Simulation summary

B3LYP-D4/C-PCM with 12 explicit outer waters predicts that [Zr(C4H4O6)(OH)(H2O)4]⁺(aq) (pentagonal bipyramidal, singlet, ligand bound by 1 alcohol O and 1 carboxyl O, protonated at alcohol O and carboxyl O; ligand, in any protonation state: L-tartrate) has a d_mean(Zr–O_alc) of 2.053 angstrom, a ⟨r(Zr–O_carboxyl)⟩ of 2.192 angstrom, a mean zirconium–oxygen distance for coordinated OH⁻ of 2.009 angstrom, a Zr–water bond distance (avg.) of 2.273 angstrom, a total number of HBs donated to the outer solvating waters of 8 and a number of HOH···solute hydrogen bonds from the outer waters of 5.